## Ca3Zr4As3 (I4/mmm)
r²SCAN results
net magnetic moment μ: 0.00 μB/atom

## Co$_{5}$Ge (Cmmm, no. 65)
r2SCAN+DMFT at 600 K with a fixed double counting, paramagnetic results
energy gap from paramagnetic DMFT: 0.0 eV
largest equal-time local moment ⟨m_z²⟩^(1/2) from dynamical mean-field theory (DMFT): 1.51 Bohr magnetons
maximum persistent local moment μ$_{loc}$ (one Cartesian component, paramagnetic DMFT): 0.48 Bohr magnetons